r2SCAN run on yttrium tin selenide YSnSe3 (space group No. 44) finished: lowest plasma energy ħω_p over all polarisations = 1.02 eV, ratio of the two largest principal plasma energies (smaller/larger) = 0.56, solar absorptance of a flat surface = 69 %, luminous transmittance in daylight (200 nm film) = 2 %, LSPR quality factor −ε′/ε″ (λ = 555 nm) = 0.00, optical reflectance for 555 nm light = 30 %
r2SCAN run on NH4Ga3F9 (space group No. 186) finished: lowest plasma energy ħω_p over all polarisations = 1.82 eV, ratio of the two largest principal plasma energies (smaller/larger) = 0.57, solar absorptance of a flat surface = 44 %, luminous transmittance in daylight (10 nm film) = 98 %, LSPR quality factor −ε′/ε″ (λ = 633 nm) = 2.41, optical reflectance for 633 nm light = 69 %
r2SCAN+D4 run on Lu2Hg9Ge4F24 (space group No. 2), wavelength: 633, thickness: 10 finished: lowest plasma energy ħω_p over all polarisations = 0.00 eV, ratio of the two largest principal plasma energies (smaller/larger) = 1, width of the transparency window above the lowest plasmon = 3.22 eV, optical reflectance for 633 nm light = 50 %, LSPR quality factor −ε′/ε″ (λ = 633 nm) = 1.02, perceptual lightness L* = 75
r2SCAN+rVV10 run on strontium bismuth fluoride Sr2BiF2 (space group No. 139) finished: lowest plasma energy ħω_p over all polarisations = 0.04 eV, ratio of the two largest principal plasma energies (smaller/larger) = 1, solar absorptance of a flat surface = 42 %, luminous transmittance in daylight (10 nm film) = 97 %, LSPR quality factor −ε′/ε″ (λ = 633 nm) = 1.89, optical reflectance for 633 nm light = 67 %